Simulation summary

| Compound | Space group | Functional | Result |
|---|---|---|---|
| SrBiFeTiO<sub>6</sub> | R3 | r2SCAN+U | minimum titanium–oxygen bond distance d<sub>min</sub> 1.87 Å; minimum iron–oxygen bond distance d<sub>min</sub> 1.98 Å; minimum bismuth–oxygen bond distance d<sub>min</sub> 2.25 Å; minimum strontium–oxygen bond distance d<sub>min</sub> 2.55 Å |
| LaFeCo<sub>3</sub>B | P6/mmm | r²SCAN | minimum cobalt–boron bond distance d<sub>min</sub> 2.06 Å; minimum iron–cobalt bond distance d<sub>min</sub> 2.47 Å; minimum lanthanum–cobalt bond distance d<sub>min</sub> 2.95 Å; minimum lanthanum–iron bond distance d<sub>min</sub> 2.99 Å |
| Pb<sub>2</sub>SCl<sub>2</sub> | P-3m1 | r2SCAN+rVV10 | minimum lead–chlorine bond distance d<sub>min</sub> 2.89 Å; minimum lead–sulfur bond distance d<sub>min</sub> 3.00 Å |
| YAgAl | Imm2 | r²SCAN | minimum silver–aluminum bond distance d<sub>min</sub> 2.65 Å; minimum yttrium–aluminum bond distance d<sub>min</sub> 3.11 Å; minimum yttrium–silver bond distance d<sub>min</sub> 3.13 Å |
| Ti<sub>10</sub>AlSb<sub>5</sub> | I422 | r²SCAN | minimum aluminum–antimony bond distance d<sub>min</sub> 2.64 Å; d<sub>NN</sub>(Ti–Ti) 2.64 Å; minimum titanium–antimony bond distance d<sub>min</sub> 2.76 Å; minimum titanium–aluminum bond distance d<sub>min</sub> 2.77 Å |
| BaRu<sub>2</sub>O<sub>6</sub> | Pbam | r²SCAN | minimum ruthenium–oxygen bond distance d<sub>min</sub> 1.91 Å; minimum barium–oxygen bond distance d<sub>min</sub> 2.68 Å |
| Li<sub>3</sub>Sc<sub>2</sub>PaS<sub>6</sub> | C2/m | r²SCAN | minimum lithium–sulfur bond distance d<sub>min</sub> 2.59 Å; minimum scandium–sulfur bond distance d<sub>min</sub> 2.62 Å; minimum protactinium–sulfur bond distance d<sub>min</sub> 2.72 Å |
| (S<sub>8</sub>)<sub>3</sub>(AsI<sub>3</sub>) | R3m | r2SCAN+rVV10 | d<sub>NN</sub>(S–S) 2.05 Å; minimum arsenic–iodine bond distance d<sub>min</sub> 2.59 Å |
| lead monosulfide | P6<sub>3</sub>/m | r2SCAN+rVV10 | minimum lead–sulfur bond distance d<sub>min</sub> 2.65 Å |
| Cs<sub>3</sub>Tl<sub>3</sub>PbI<sub>8</sub> | R-3m | r2SCAN+rVV10 | minimum lead–iodine bond distance d<sub>min</sub> 3.26 Å; minimum thallium–iodine bond distance d<sub>min</sub> 3.49 Å; minimum cesium–iodine bond distance d<sub>min</sub> 3.78 Å |
| EuSnBr<sub>4</sub> | R-3m | r2SCAN+rVV10 | minimum europium–bromine bond distance d<sub>min</sub> 3.00 Å; minimum tin–bromine bond distance d<sub>min</sub> 3.00 Å |
| KAcRhO<sub>3</sub> | C2/m | r²SCAN | minimum rhodium–oxygen bond distance d<sub>min</sub> 1.96 Å; minimum actinium–oxygen bond distance d<sub>min</sub> 2.48 Å; minimum potassium–oxygen bond distance d<sub>min</sub> 2.81 Å |
| TlMn(SO<sub>4</sub>)<sub>2</sub> | P-1 | r2SCAN+U | minimum sulfur–oxygen bond distance d<sub>min</sub> 1.46 Å; minimum manganese–oxygen bond distance d<sub>min</sub> 1.93 Å; minimum thallium–oxygen bond distance d<sub>min</sub> 2.95 Å |
| Ti2Pt3Zn2 | R-3m | r²SCAN | minimum platinum–zinc bond distance d<sub>min</sub> 2.54 Å; minimum titanium–platinum bond distance d<sub>min</sub> 2.58 Å |
| Ba3WO5I2 | Cmcm | r²SCAN | minimum tungsten–oxygen bond distance d<sub>min</sub> 1.72 Å; minimum barium–oxygen bond distance d<sub>min</sub> 2.64 Å; minimum barium–iodine bond distance d<sub>min</sub> 3.48 Å; minimum oxygen–iodine bond distance d<sub>min</sub> 3.50 Å |
| La<sub>3</sub>NiGa<sub>2</sub> | Pnma | r²SCAN | minimum nickel–gallium bond distance d<sub>min</sub> 2.59 Å; minimum lanthanum–nickel bond distance d<sub>min</sub> 2.92 Å |
| LaMn<sub>2</sub>Si<sub>2</sub>C | P4/mmm | r²SCAN | minimum manganese–carbon bond distance d<sub>min</sub> 2.04 Å; minimum manganese–silicon bond distance d<sub>min</sub> 2.51 Å; minimum lanthanum–carbon bond distance d<sub>min</sub> 2.72 Å |
| CoNi2 | P21/m | r²SCAN | d<sub>NN</sub>(Co–Co) 2.45 Å; minimum cobalt–nickel bond distance d<sub>min</sub> 2.45 Å; d<sub>NN</sub>(Ni–Ni) 2.45 Å |
| Ba<sub>2</sub>Ga<sub>2</sub>Al | C2/m | r²SCAN | d<sub>NN</sub>(Ga–Ga) 2.53 Å; minimum gallium–aluminum bond distance d<sub>min</sub> 2.63 Å; minimum barium–gallium bond distance d<sub>min</sub> 3.33 Å |
| MgCo<sub>2</sub>Al | P4/mmm | r²SCAN | minimum cobalt–aluminum bond distance d<sub>min</sub> 2.48 Å; minimum magnesium–cobalt bond distance d<sub>min</sub> 2.66 Å |
| Ti<sub>3</sub>Bi<sub>2</sub> | R-3m | r²SCAN | d<sub>NN</sub>(Ti–Ti) 2.82 Å; minimum titanium–bismuth bond distance d<sub>min</sub> 2.92 Å |
| Ba<sub>2</sub>RhTaO<sub>6</sub> | Fm-3m | r²SCAN | minimum tantalum–oxygen bond distance d<sub>min</sub> 1.99 Å; minimum rhodium–oxygen bond distance d<sub>min</sub> 2.06 Å; minimum barium–oxygen bond distance d<sub>min</sub> 2.86 Å |
| Cr<sub>4</sub>InGeC<sub>2</sub> | P-6m2 | r²SCAN | minimum chromium–carbon bond distance d<sub>min</sub> 2.02 Å; minimum chromium–germanium bond distance d<sub>min</sub> 2.66 Å; minimum chromium–indium bond distance d<sub>min</sub> 2.91 Å |
| Mo<sub>3</sub>Al<sub>2</sub>GeSi<sub>3</sub> | C2 | r²SCAN | minimum aluminum–silicon bond distance d<sub>min</sub> 2.54 Å; minimum molybdenum–germanium bond distance d<sub>min</sub> 2.56 Å; minimum molybdenum–silicon bond distance d<sub>min</sub> 2.57 Å |
| Co<sub>3</sub>TeI<sub>7</sub> | P1 | r2SCAN+U+rVV10 | minimum cobalt–iodine bond distance d<sub>min</sub> 2.62 Å; minimum cobalt–tellurium bond distance d<sub>min</sub> 2.67 Å; minimum tellurium–iodine bond distance d<sub>min</sub> 2.73 Å |
| TlPuCl4 | C2/c | r2SCAN+rVV10 | minimum plutonium–chlorine bond distance d<sub>min</sub> 2.65 Å; minimum thallium–chlorine bond distance d<sub>min</sub> 3.08 Å |
| SrSiP<sub>2</sub> | C2/c | r²SCAN | minimum silicon–phosphorus bond distance d<sub>min</sub> 2.23 Å; minimum strontium–phosphorus bond distance d<sub>min</sub> 3.02 Å |
| Na<sub>2</sub>InNpCl<sub>6</sub> | R3 | r2SCAN+U | minimum sodium–chlorine bond distance d<sub>min</sub> 2.75 Å; minimum neptunium–chlorine bond distance d<sub>min</sub> 2.76 Å; minimum indium–chlorine bond distance d<sub>min</sub> 3.10 Å |
| La<sub>3</sub>CuAl<sub>4</sub> | Pmmn | r²SCAN | minimum copper–aluminum bond distance d<sub>min</sub> 2.55 Å; minimum lanthanum–copper bond distance d<sub>min</sub> 2.94 Å |
| AcScTeO<sub>6</sub> | P312 | r²SCAN | minimum tellurium–oxygen bond distance d<sub>min</sub> 1.93 Å; minimum scandium–oxygen bond distance d<sub>min</sub> 2.10 Å; minimum actinium–oxygen bond distance d<sub>min</sub> 2.55 Å |
| LiMgCdF6 | P42nm | r²SCAN | minimum magnesium–fluorine bond distance d<sub>min</sub> 1.98 Å; minimum lithium–fluorine bond distance d<sub>min</sub> 2.01 Å; minimum cadmium–fluorine bond distance d<sub>min</sub> 2.13 Å |
| Sr2Rh4CuSn3 | P-4m2 | r²SCAN | minimum rhodium–copper bond distance d<sub>min</sub> 2.60 Å; minimum rhodium–tin bond distance d<sub>min</sub> 2.60 Å; minimum strontium–rhodium bond distance d<sub>min</sub> 3.38 Å |